{"compound": "ZrTi3Sb4", "space_group": "P-3m1", "method": "DFT-r2SCAN", "average volume per atom [Å^3/atom]": 22.9}
{"compound": "ScNiPb", "space_group": "Pnma", "method": "DFT-r2SCAN", "average volume per atom [Å^3/atom]": 18.9}